Simulation summary

hybrid DFT (HSE06) predicts that Ir substituting for Pt in TiTaPtAl3 (Amm2) (1 in 6) has a substitution energy of 0.71 eV. vdW-DF3-opt1 predicts that vanadium-site Ta (Ta_V) in Sr2V2O7 (strontium pyrovanadate) (C2/m) (sublattice concentration 1/6) (remark: doubtful: it includes the strain energy of another functional's geometry) has a substitution energy of -0.82 eV. PBEsol+D3(BJ) gives Cd-site Ga (Ga_Cd) (site 3 of 3) in Cd6MgTe7 (Cm) (sublattice concentration 1/12) (remark: doubtful: it includes the strain energy of another functional's geometry) a substitution energy of 0.72 eV. MS1 gives Pt-site Sc (Sc_Pt) in 1T-platinum ditelluride (sublattice concentration 1/9) (remark: doubtful: it includes the strain energy of another functional's geometry) a substitution energy of -0.33 eV. PET-OMat-S (machine-learned potential) predicts that Fe-site Mo (Mo_Fe) in FeB (iron monoboride) (Cmcm) (sublattice concentration 1/12) has a substitution energy of 0.51 eV. PET-OMat-S (machine-learned potential) gives Si substituting for As in Sr5BiAs2 (Fmmm) (1 in 8) a substitution energy of 2.09 eV. DFT (LDA) predicts that Se substituting for Te (4-fold site) in Pt4AgTe8 (I-4m2) (1 in 16) (remark: doubtful: it includes the strain energy of another functional's geometry) has a substitution energy of -0.02 eV. SevenNet-l3i5 (machine-learned potential) predicts that O-site S (S_O) (4-fold site) in orthorhombic perovskite zinc metagermanate (sublattice concentration 1/24) has a substitution energy of 3.06 eV. DFT-PBEsol predicts that Al-site Ge (Ge_Al) in AlC2MgV4 (P-6m2) (sublattice concentration 1/4) has a substitution energy of -0.10 eV. DFT (LDA) gives Sb substituting for Pb (site 7 of 9) in Pb5Ge3O11 (P3) (1 in 15) (remark: doubtful) a substitution energy of 1.84 eV. MS-B86bl gives K-site Sr (Sr_K) in AuBr6K (P-1) (sublattice concentration 1/4) (remark: doubtful: it includes the strain energy of another functional's geometry) a substitution energy of -1.45 eV. MACE-MPA-0 (machine-learned potential) gives Ta-site Nb (Nb_Ta) in Au4Ta (I4/mmm) (sublattice concentration 1/5) a substitution energy of -0.14 eV. DFT-PBEsol gives Sb-site Te (Te_Sb) (site 2 of 2) in a sheet of InSbSe (sublattice concentration 1/12) (remark: doubtful) a substitution energy of 0.51 eV. DFT-PBEsol gives C-site Ge (Ge_C) (next to 4 W) in C4SiTiW2 (P3m1) (sublattice concentration 1/16) a substitution energy of 1.63 eV. hybrid DFT (HSE06) predicts that Sc-site Ti (Ti_Sc) in ScOF (scandium oxyfluoride) (Fddd) (sublattice concentration 1/8) (remark: doubtful: it includes the strain energy of another functional's geometry) has a substitution energy of 1.89 eV. PET-OMAD-S (machine-learned potential) gives B-site Cl (Cl_B) (site 2 of 3) in YB4 (yttrium tetraboride) (P4/mbm) (sublattice concentration 1/32) a substitution energy of 4.81 eV. MACE-MPA-0 (machine-learned potential) gives Al-site Au (Au_Al) in D0a AlCu3 (sublattice concentration 1/8) a substitution energy of 0.88 eV. DFT (LDA) predicts that Ti-site Bi (Bi_Ti) in InNTi3 (R-3m) (sublattice concentration 1/21) (remark: doubtful: it includes the strain energy of another functional's geometry) has a substitution energy of 4.37 eV. WC gives Al-site Ge (Ge_Al) in AlNY3 (Pm-3m) (sublattice concentration 1/7) (remark: doubtful: it includes the strain energy of another functional's geometry) a substitution energy of -0.63 eV. DFT-PBEsol predicts that Sb-site Ge (Ge_Sb) in AlIn4P3Sb2 (I-4m2) (sublattice concentration 1/6) (remark: doubtful: it relaxed to a cell whose proportions differ from the given one's by over 8%) has a substitution energy of 0.59 eV. DFT-PBEsol gives Cd substituting for Cu in Cu2In2S3Te (C2) (1 in 8) a substitution energy of 0.33 eV. SevenNet-0 (machine-learned potential) gives Cd-site Zn (Zn_Cd) in stannite CdCu2SnTe4 (sublattice concentration 1/4) a substitution energy of -0.04 eV. rev-vdW-DF2 predicts that Sr-site Ba (Ba_Sr) in Al9CaSr2 (R-3m) (sublattice concentration 1/8) (remark: doubtful: it includes the strain energy of another functional's geometry) has a substitution energy of 0.20 eV. DFT-PBEsol predicts that Al substituting for In (site 2 of 2) in In3GaAs2Sb2 (Pmm2) (1 in 12) has a substitution energy of -0.25 eV. hybrid DFT (HSE06) gives S-site P (P_S) in Al2SSe2 (I4_1md) (sublattice concentration 1/6) a substitution energy of 2.51 eV. r2SCAN+SOC predicts that Zn substituting for In in Hf6RuIn2 (P-62m) (1 in 6) (remark: doubtful: it includes the strain energy of another functional's geometry) has a substitution energy of 0.48 eV. hybrid DFT (HSE06) predicts that Co-site In (In_Co) in Co2Si2Zr (I4/mmm) (sublattice concentration 1/10) (remark: doubtful: it includes the strain energy of another functional's geometry) has a substitution energy of 3.38 eV. DFT (r2SCAN) gives P substituting for N (next to 1 Si) in HfGe4SiN8 (R3m) (1 in 32) (remark: doubtful) a substitution energy of 3.59 eV. hybrid DFT (HSE06) gives Zr-site Ce (Ce_Zr) in AlB2-type zirconium diboride (P6/mmm) (sublattice concentration 1/8) a substitution energy of 2.34 eV. SOGGA11 gives P-site Sb (Sb_P) (site 2 of 3) in AlGaNP (Cm) (sublattice concentration 1/9) (remark: doubtful: it includes the strain energy of another functional's geometry) a substitution energy of 2.74 eV. OFR2 gives Pt-site Ir (Ir_Pt) in Cd4Pt2Sr (P4_2/mnm) (sublattice concentration 1/8) (remark: doubtful: it includes the strain energy of another functional's geometry) a substitution energy of 1.34 eV. MACE-MPA-0 (machine-learned potential) gives Cu-site Ag (Ag_Cu) in AsCuGeZr (P4/nmm) (sublattice concentration 1/8) a substitution energy of 0.57 eV.